DFT results

## cubic SrTiO$_{3}$ (Pm$\bar{3}$m, No. 221), interstitial K
r2SCAN with HSE06 band edges results
remark: a lower state may be missing
highest stable charge q: 1 e
q$_{min}$ (lowest stable charge state): 0.00 e

## the second transition state in the aqueous oxidation of the Si-Si bond of SiH(SiH3)2-SiH3 (a cluster model of silicon) by HO2⁻, 4 further explicit waters, etchant at 1 mol/L, multistep oxidation; at this point: Si-O forms, Si-Si breaks, O-O breaks and H transfer
B3LYP-D4/C-PCM results
interatomic distance r(Si-Si) for the bond to the departing group: 2.494 Å
imaginary frequency magnitude: 512 cm^-1
internuclear distance of the nascent Si–O bond: 2.528 Å
bond angle between the attacking and departing groups: 41 deg

## Si$_{2}$CN$_{4}$ (Aea2, No. 41), Se atom occupying a N lattice site, 8b site, CN = 1 (C), d$_{avg}$ = 1.21 Å
HSE06 results
remark: this method missed its lab check on levels
emission linewidth at 300 K for electron capture by the +1 charge state: 0.96 eV

## the reaction Si3H8* → SiH3SiH2* + SiH3* on Si-terminated tetragonal MoSi2(112) precovered with 14.5 F per nm², 1.24 nm² cell
r2SCAN+rVV10//rev-vdW-DF2 results
remark: the same calculation in rev-vdW-DF2 missed its lab check on clean surfaces' barriers; the surface itself rearranges; the layer rearranges into a lower form than its reference; the layer has a lower arrangement that the search missed; counts from the reactant's rearranged layer; may include a further rebuilding of the surface; no saddle, and the path may rise further
proposed-path barrier height above the adsorbed initial state: 2.79 eV

## H_i in a-Sn-Zn-O (Sn:Zn = 1:2), mean of the values at the individual sites
HSE06 results
remark: a learned potential made the glass; not checked against measurements; the RPA puts such levels lower in energy; some of its traps are shallow in r2SCAN, and may ionise in a larger cell
E$_{c}$ − ε(-1/+1): -0.54 eV
E$_{c}$ − E(+1/-1), both charge states taken after any downhill hop: -0.57 eV
thermodynamic transition level (+1/-1) below E$_{C}$ (only the hydride considered at q = -1): -0.87 eV

## fivefold-coordinated site on ScF$_{3}$(100), reaction Sc(N2H4)* + N2H4(g) → Sc(N2H4)2* at a top Sc atom (originally bonded to 5 F), 1.62 nm^2 surface supercell
HSE06-D3(BJ)//r2SCAN+rVV10 results
remark: not checked against measurements; a state may be metastable; includes a rearrangement of the surface
ligand-uptake reaction energy: -0.91 eV

## Ir (Fm$\bar{3}$m, No. 225), cleavage along a (111) plane doped with Sc at Ir sites, 1 Sc per 4 primitive in-plane unit cells (planar density 3.91 × 10¹⁴ cm⁻²), electrically neutral cell, fracture plane between layers initially 2.22 Å apart
r²SCAN results
traction at a rigid opening displacement of 0.25 Å: 34.2 GPa
traction at a rigid opening displacement of 0.45 Å: 40.3 GPa
traction at a rigid opening displacement of 0.65 Å: 37.9 GPa
traction at a rigid opening displacement of 0.9 Å: 30.7 GPa
traction at a rigid opening displacement of 1.4 Å: 16.3 GPa
traction at a rigid opening displacement of 2.2 Å: 4.85 GPa

## the gas-phase protolysis Ti(CH3)Cl3 + CH3CH(CH3)OH → Ti(CH3CH(CH3)O)Cl3 + CH4
PW6B95-D3(BJ)//ωB97X-D3(BJ) results
remark: the same calculation in ωB97M-V missed its lab check on transition metals' reaction enthalpies
heat of reaction ΔH at 298 K: -184.6 kJ/mol